| Formula | Symmetry | Case | observed | Theory | Remark | EA [eV] |
|---|---|---|---|---|---|---|
| ordered Sc0.6In0.4N | - | slab cut parallel to the (100) plane, ~9 Å thick ({211} of the parent cubic lattice), outermost Sc replaced by Al | - | PBEsol | - | 4.42 |
| In6TeSSe4 | No. 8 | 2D slab, 1 ML | - | PBEsol+D3(BJ) | doubtful | 4.19 |
| ordered Cd0.5Mg0.5S(11-20) surface | No. 156 | t_film = 8.2 Å | - | LDA | - | 4.26 |
| Sr2HfSnO6(100) surface | No. 87 | t_film = 8.5 Å | - | PBE | - | 3.64 |
| Ga2AlAs3(11-20) surface | No. 156 | t_film = 10.1 Å | - | r²SCAN+D3(BJ) | - | 4.30 |
| cadmium chloride | - | Se incorporated on the Cl sublattice in a sheet, 1/24 substitution | - | r²SCAN | doubtful | 6.68 |
| rhombohedral aluminum carbide(11-20) surface | No. 166 | t_film = 5.0 Å | - | LDA | - | 4.61 |
| GaAlPSb | P3m1 | (11-20) surface, 4.1 Å film | - | revPBE | - | 3.71 |
| Sn2GeZnO4 | No. 6 | 2D slab, number of layers: 2 | - | optB88-vdW | doubtful | 2.64 |
| Cd5Se4Te | I-4m2 | (100) surface, 4.5 Å film | - | revPBE | - | 3.56 |
| SnPtSe4 | No. 12 | 2D slab, number of layers: 2 | - | LDA | - | 5.11 |
| roquesite (copper indium sulfide) | - | (110)-oriented surface, t_film = 5.9 Å | CuInS2 (chalcopyrite, I-42d): electron affinity = 4.04 eV | PBE | - | 4.31 |